First-principles data

PBEsol gives tetragonal KLaTi₂O₆ in I4̄2m, #121 (uniaxial strain ε = +1% along [001]) a strain averaged over the two transverse directions of -0.290 %.

r²SCAN gives trigonal Hf₂N₂O in P3̄m1, #164 a crystallographic density D_x of 11.36 g/cc, a nearest-neighbor distance averaged over all atoms of 2.151 Å, an a-axis lattice constant of 3.489 Å, a length of lattice vector c of 5.561 Å and an average distance from the O site to its 12 nearest neighbors of 2.641 Å.

PBE gives rhombohedral Ga₃B₂As₄Sb in R3m, #160 (biaxially strained by -1% in the (0001) plane) a cell volume per atom of 20.5 Å³ per atom.

PBE+D3(BJ) predicts that monoclinic InNbP₂Cl₂ in P2/m, #10 has a crystallographic density D_x of 4.282 g/cc, a nearest-neighbor distance averaged over all atoms of 2.525 Å, an a-axis lattice constant of 5.964 Å, a b of 3.202 Å, a length of lattice vector c of 6.934 Å and a cell angle beta (conventional cell) of 94.04 deg.